## pristine CoSi2(111) terminated by a complete Si–Co–Si triple layer, surface Co atom (bonded to 7 Si, and to Si of the adsorbate; 0.5 Å below the adsorbate-free surface's top heavy atom) beside reacted SiH2I2 (split into SiH2 (on Co and Si) and 2 × I (on Co and Si)), at a coverage of 0.91/nm²
r2SCAN+rVV10 results
remark: other products may be lower
minimum bond distance r_min(Co–Si): 2.25 Å
maximum Co–Si bond length: 2.39 Å
Co–Si(ads) bond length: 2.25 Å